First-principles data

compound	symmetry	case	theory	cell volume per atom [A^3/atom]
Hf3S5Te	P3m1	biaxially strained by +3.6% in the (0001) plane	rev-vdW-DF2	24.4
NbW2MoS8	Pmm2	-	GFN1-xTB (tight binding)	17.0
CdSn4Se5	I4/m	P = 3 GPa	LAK	27.3
ordered Mg0.25Hg0.75S0.75Te0.25	P3m1	-	DFT-PBEsol	26.9